Computed values

Crystal	Symmetry	Case	Theory	Remark	Result
Sc$_2$S$_2$Te	Immm	-	HSE06	-	calculated band gap 1.60 eV
CsCaBrCl2	P4/mbm	-	r²SCAN	-	formation energy -2.54 eV per atom
HfSn$_3$S$_3$Se$_5$	P3m1	-	HSE03	-	calculated smallest direct gap 1.475 eV
SrMg$_2$In	F$\bar{4}$3m	-	HSE06	doubtful	density of states within about 0.2 eV of the Fermi level 0.406 states/eV per atom; mean Fermi velocity 7.443 10⁵ m/s
MgInGaTe$_4$	I$\bar{4}$	-	GGA-PBEsol	-	volume 32.7 Å³ per atom
ordered Al$_{0.5}$In$_{0.5}$SiS$_3$	Cm	uniaxially strained by +1.2% along [100]	r2SCAN+D3(BJ)	-	volume 20.9 Å³ per atom
Zn$_2$Sb	P6$_3$/mmc	-	GGA-PBEsol	-	formation energy 0.15 eV per atom
Cs$_2$Na$_2$OAt$_2$	I4/mmm	-	r2SCAN+D3(BJ)	-	formation energy -1.47 eV per atom
CdIn2SiAs4	I-42m	-	DD-RSH-CAM	-	calculated band gap 0.90 eV
Al2STe2	Imm2	-	SCAN+rVV10	-	volume 28.8 Å³ per atom
CuNbO3	R-3	-	HSE06	-	density 5.756 g/cm³; mean distance to the nearest neighbour 1.935 Å; lattice constant a 5.271 Å; lattice constant c 14.70 Å; mean distance from the Nb site to its 3 nearest neighbours 1.894 Å
NbSiSb	P4/nmm	-	GGA-PBEsol	-	lowest optical phonon at the zone centre (negative if imaginary) 110.9 cm⁻¹